DFT results

ωB97M-V/SMD//B3LYP-D4 with 12 explicit outer waters predicts that the reaction [Zn(H2O)6]²⁺ + CH4N2S ⇌ [Zn(CH4N2S)(H2O)5]²⁺ + H2O in aqueous solution (ligand, in any protonation state: thiourea) (remark: this method missed its lab check; the method's mean absolute error on like measurements is 1.8 log units; a structure keeps a stray imaginary mode) has a binding constant expressed as log10 K at 25 °C of -0.8 and a standard molar Gibbs energy of reaction at 25 °C of 4.7 kJ mol⁻¹.
ωB97M-V/SMD//B3LYP-D4 with no outer waters gives the aqueous equilibrium [CoCl3(H2O)3]⁻ + Cl⁻ ⇌ [CoCl4]²⁻ + 3 H2O (remark: this method missed its lab check; the method's mean absolute error on like measurements is 8.1 log units) a binding constant expressed as log10 K at 25 °C of 9.3 and a standard molar Gibbs energy of reaction at 25 °C of -53.3 kJ mol⁻¹.
ωB97M-V/C-PCM//B3LYP-D4 with no outer waters predicts that [Ru(H2O)6]3+ + C2H6O2 = [Ru(C2H6O2)(H2O)4]3+ + 2 H2O (aqueous) (ligand, in any protonation state: ethylene glycol) (remark: the same calculation in ωB97M-V/SMD missed its lab check) has a binding constant expressed as log10 K at 25 °C of 2.4.
LC-ωPBE-D3(BJ)/SMD//B3LYP-D4 with no outer waters predicts that the aqueous complexation reaction [Ru(H2O)6]³⁺ + C4H4O4²⁻ = [Ru(C4H5O4)(OH)(H2O)4]⁺ + H2O (ligand, in any protonation state: succinate) (remark: the same calculation in ωB97M-V/SMD missed its lab check; the method's mean absolute error on like measurements is 8.8 log units) has a binding constant expressed as log10 K at 25 °C of 26.2.
PBE0-D3(BJ)/SMD//B3LYP-D4 with no outer waters gives the aqueous equilibrium [Co(H2O)6]²⁺ + C2H3N ⇌ [Co(C2H3N)(H2O)5]²⁺ + H2O (ligand, in any protonation state: acetonitrile) (remark: the same calculation in ωB97M-V/SMD missed its lab check; the method's mean absolute error on like measurements is 8.8 log units) a binding constant expressed as log10 K at 25 °C of 0.3.
PBE0-D3(BJ)/SMD//B3LYP-D4 with no outer waters predicts that the aqueous ligand exchange [Ni(H2O)6]²⁺ + I⁻ → [NiI(H2O)5]⁺ + H2O (remark: the same calculation in ωB97M-V/SMD missed its lab check; the method's mean absolute error on like measurements is 8.8 log units) has a binding constant expressed as log10 K at 25 °C of 4.6.
PBE0-D3(BJ)/SMD//B3LYP-D4 with 12 explicit outer waters predicts that the aqueous equilibrium [Mg(H2O)6]²⁺ + C2O4²⁻ ⇌ [Mg(C2O4)(H2O)4] + 2 H2O (ligand, in any protonation state: oxalate) (remark: the same calculation in ωB97M-V/SMD missed its lab check; the method's mean absolute error on like measurements is 2.2 log units) has a binding constant expressed as log10 K at 25 °C of 7.1.
ωB97M-V/SMD//B3LYP-D4 with 12 explicit outer waters predicts that F⁻ coordination to aqueous [GeF4(H2O)2] forming [GeF5(H2O)]⁻ with loss of H2O (remark: this method missed its lab check; the method's mean absolute error on like measurements is 1.8 log units) has a binding constant expressed as log10 K at 25 °C of 1.0 and a standard molar Gibbs energy of reaction at 25 °C of -5.8 kJ mol⁻¹.
ωB97M-V/SMD//B3LYP-D4 with no outer waters predicts that the aqueous equilibrium [Co(H2O)6]²⁺ + C3H10N2 ⇌ [Co(C3H10N2)(H2O)4]²⁺ + 2 H2O (ligand, in any protonation state: 1,3-diaminopropane) (remark: this method missed its lab check; the method's mean absolute error on like measurements is 8.1 log units) has a binding constant expressed as log10 K at 25 °C of 11.0 and a standard molar Gibbs energy of reaction at 25 °C of -63.0 kJ mol⁻¹.
r2SCAN-D4/SMD//B3LYP-D4 with no outer waters predicts that the conversion of [Zn(H2O)6]²⁺ to the neutral complex [Zn(C4H4O5)(H2O)5] in aqueous solution by uptake of C4H4O5²⁻ and loss of H2O (ligand, in any protonation state: L-malate) (remark: the same calculation in ωB97M-V/SMD missed its lab check; the method's mean absolute error on like measurements is 8.8 log units) has a binding constant expressed as log10 K at 25 °C of 12.3.
ωB97M-V/C-PCM//B3LYP-D4 with no outer waters gives the reaction [Al(H2O)6]³⁺ + Cl⁻ ⇌ [AlCl(H2O)5]²⁺ + H2O in aqueous solution (remark: the same calculation in ωB97M-V/SMD missed its lab check) a binding constant expressed as log10 K at 25 °C of 8.6.
PBE0-D3(BJ)/SMD//B3LYP-D4 with 12 explicit outer waters predicts that complex formation in aqueous solution according to [Ag(H2O)4]⁺ + C3H4N2 ⇄ [Ag(C3H4N2)(H2O)2]⁺ + 2 H2O (ligand, in any protonation state: pyrazole) (remark: the same calculation in ωB97M-V/SMD missed its lab check; the method's mean absolute error on like measurements is 2.2 log units) has a binding constant expressed as log10 K at 25 °C of 3.8.